When tetragonal Ta₅Si₃ (at a temperature of 600 K) is calculated with r2SCAN (remark: metallic, and in good metals electrons carry most of the heat; by r2SCAN, their part is 9.9 W/(m K) at 300 K; the lattice part leaves out scattering by electrons, so may be too high), the phononic part of the thermal conductivity is 15 W/mK, the κL (isotopically pure) is 15 W/mK, the lattice contribution to the thermal conductivity with 100 nm grains is 8.4 W/mK, the lattice component of thermal diffusivity is 6.0 mm²/s, the constant-volume heat capacity is 2.54 MJ/(m³ K) and the heat-capacity-weighted anharmonic linewidth (% of frequency) is 0.68.
When CuMnInSe₃ [Cm] (at a temperature of 300 K) is calculated with r2SCAN+rVV10, the phononic part of the thermal conductivity is 4.7 W/mK, the κL (isotopically pure) is 4.7 W/mK, the lattice contribution to the thermal conductivity with 100 nm grains is 2.4 W/mK, the lattice component of thermal diffusivity is 2.9 mm²/s, the constant-volume heat capacity is 1.62 MJ/(m³ K) and the heat-capacity-weighted anharmonic linewidth (% of frequency) is 2.7.
When Gd₂GeB₂O₈ [Pbcn] (at a temperature of 600 K) is calculated with r2SCAN, the phononic part of the thermal conductivity is 3.2 W/mK, the κL (isotopically pure) is 3.3 W/mK, the lattice contribution to the thermal conductivity with 100 nm grains is 2.6 W/mK, the lattice component of thermal diffusivity is 0.97 mm²/s, the constant-volume heat capacity is 3.35 MJ/(m³ K) and the heat-capacity-weighted anharmonic linewidth (% of frequency) is 2.4.
When PtTiO4 [I41md] (at 300 K) is calculated with r2SCAN, the a-axis lattice thermal conductivity is 14 W/mK, the lattice thermal conductivity along the b axis is 14 W/mK and the lattice thermal conductivity along the c axis is 16 W/mK.
When Cd₂Sn₂SbP₃ [C2] (at a temperature of 300 K) is calculated with r2SCAN+rVV10, the phononic part of the thermal conductivity is 8.4 W/mK, the κL (isotopically pure) is 8.6 W/mK, the lattice contribution to the thermal conductivity with 100 nm grains is 3.3 W/mK, the lattice component of thermal diffusivity is 6.0 mm²/s, the constant-volume heat capacity is 1.41 MJ/(m³ K) and the heat-capacity-weighted anharmonic linewidth (% of frequency) is 0.83.
When BaBiO₂Cl [Cmcm] (at a temperature of 300 K) is calculated with r2SCAN, the a-axis lattice thermal conductivity is 3.5 W/mK, the lattice thermal conductivity along the b axis is 1.2 W/mK and the lattice thermal conductivity along the c axis is 6.4 W/mK.
We ran r2SCAN+U on Ti₂VO₄ [Fdd2] (at a temperature of 600 K) and found that its phononic part of the thermal conductivity is 5.0 W/mK, its κL (isotopically pure) is 5.0 W/mK, its lattice contribution to the thermal conductivity with 100 nm grains is 4.0 W/mK, its lattice component of thermal diffusivity is 1.4 mm²/s, its constant-volume heat capacity is 3.63 MJ/(m³ K) and its heat-capacity-weighted anharmonic linewidth (% of frequency) is 3.0.
We ran r2SCAN on Na₆WP₄ [P6₃mc] (at a temperature of 300 K) and found that its phononic part of the thermal conductivity is 1.9 W/mK, its κL (isotopically pure) is 1.9 W/mK, its lattice contribution to the thermal conductivity with 100 nm grains is 1.4 W/mK, its lattice component of thermal diffusivity is 1.2 mm²/s, its constant-volume heat capacity is 1.64 MJ/(m³ K) and its heat-capacity-weighted anharmonic linewidth (% of frequency) is 2.2.
When Zn₂SnS₄ [I4̄2m] (at a temperature of 600 K) is calculated with r2SCAN, the phononic part of the thermal conductivity is 4.5 W/mK, the κL (isotopically pure) is 4.6 W/mK, the lattice contribution to the thermal conductivity with 100 nm grains is 2.6 W/mK, the lattice component of thermal diffusivity is 2.5 mm²/s, the constant-volume heat capacity is 1.79 MJ/(m³ K) and the heat-capacity-weighted anharmonic linewidth (% of frequency) is 2.8.
We ran r2SCAN on RuAsTe [P2₁/c] (at a temperature of 300 K) and found that its a-axis lattice thermal conductivity is 21 W/mK, its lattice thermal conductivity along the b axis is 23 W/mK and its lattice thermal conductivity along the c axis is 24 W/mK.
We ran r2SCAN+rVV10 on Ba₂GaSnAs [P2₁/m] (at a temperature of 300 K) and found that its a-axis lattice thermal conductivity is 1.1 W/mK, its lattice thermal conductivity along the b axis is 2.9 W/mK and its lattice thermal conductivity along the c axis is 1.2 W/mK.
We ran r2SCAN on CoGa2S4 [I-4] (at 600 K) and found that its phononic part of the thermal conductivity is 7.6 W/mK, its κL (isotopically pure) is 7.7 W/mK, its lattice contribution to the thermal conductivity with 100 nm grains is 4.3 W/mK, its lattice component of thermal diffusivity is 3.9 mm²/s, its constant-volume heat capacity is 1.94 MJ/(m³ K) and its heat-capacity-weighted anharmonic linewidth (% of frequency) is 1.5.
We ran r2SCAN+rVV10 on CrPSe₃S [C2/m] (at a temperature of 300 K) and found that its phononic part of the thermal conductivity is 5.2 W/mK, its κL (isotopically pure) is 5.3 W/mK, its lattice contribution to the thermal conductivity with 100 nm grains is 2.8 W/mK, its lattice component of thermal diffusivity is 3.1 mm²/s, its constant-volume heat capacity is 1.65 MJ/(m³ K) and its heat-capacity-weighted anharmonic linewidth (% of frequency) is 0.78.
We ran r2SCAN+U on Mg₂MnO₄ [Cmmm] (at a temperature of 600 K) and found that its phononic part of the thermal conductivity is 10 W/mK, its κL (isotopically pure) is 10 W/mK, its lattice contribution to the thermal conductivity with 100 nm grains is 8.3 W/mK, its lattice component of thermal diffusivity is 2.8 mm²/s, its constant-volume heat capacity is 3.67 MJ/(m³ K) and its heat-capacity-weighted anharmonic linewidth (% of frequency) is 2.2.
When ordered Mg₀.₅Hg₀.₅Te [I4̄2d] (at a temperature of 300 K) is calculated with r2SCAN+rVV10, the phononic part of the thermal conductivity is 0.68 W/mK, the κL (isotopically pure) is 0.69 W/mK, the lattice contribution to the thermal conductivity with 100 nm grains is 0.47 W/mK, the lattice component of thermal diffusivity is 0.58 mm²/s, the constant-volume heat capacity is 1.17 MJ/(m³ K) and the heat-capacity-weighted anharmonic linewidth (% of frequency) is 5.0.
We ran r2SCAN+U on Zn₂MnTeO₆ [C2/c] (at a temperature of 300 K) and found that its a-axis lattice thermal conductivity is 7.3 W/mK, its lattice thermal conductivity along the b axis is 9.4 W/mK and its lattice thermal conductivity along the c axis is 10 W/mK.